We ran PET-OMAD-S (machine-learned potential) on hexagonal NbV₂B₆ [P6/mmm] (remark: without LO-TO splitting) and found that its maximum zone-center phonon frequency (no LO-TO splitting) is 967 cm⁻¹.